According to PBEsol, a (11-20) slab of BaVAsO₆ in No. 149 (thickness t = 7.5 Å) has an electron affinity of 5.46 eV.
According to LDA, the (11-20) surface of CsRbLa2O4 in P-6m2 (9.3 Å film) has an electron affinity of 1.17 eV.
At the HISS+SOC level, a (11-20) slab of CdZn₄S₂Te₃ in No. 160 (thickness t = 6.2 Å) shows an electron affinity of 3.30 eV.
At the PBEsol level, a 2D sheet of WMoSSe₃ (remark: doubtful) shows an electron affinity of 3.88 eV.
At the r2SCAN+rVV10 level, a (001) slab of CaCoF₄ in No. 88 (thickness t = 5.5 Å) shows an electron affinity of 3.43 eV.
According to LAK, the (100) surface of SnSi2Ge3 in C2/m (17.2 Å film, hydrogen-capped) has an electron affinity of 3.57 eV.
At the PBEsol level, a (010) slab of CsAsH₂ in No. 8 (thickness t = 11.9 Å) shows an electron affinity of 1.70 eV.
At the HSE06 level, a (11-20) slab of MgPb₂S₃ in No. 164 (thickness t = 12.0 Å) (remark: doubtful: the cells may differ in a second way, such as a distortion that only some of them made, so their differences needn't come from the stated change) shows an electron affinity of 3.15 eV.
At the r2SCAN level, a (001) slab of pyrite LiO₂ (thickness t = 9.6 Å) shows an electron affinity of 4.71 eV.
According to LDA, a (11-20) slab of Ga₃NPSb in No. 156 (thickness t = 3.7 Å) has an electron affinity of 3.61 eV.
According to HSE06, a Cl_{S} center in a sheet of SrS₂O₆ (x_Cl = 12.5%) (remark: doubtful) has an electron affinity of 4.33 eV.
According to r2SCAN, a (100) slab of WTiO₄ in No. 18 (thickness t = 4.6 Å) has an electron affinity of 5.13 eV.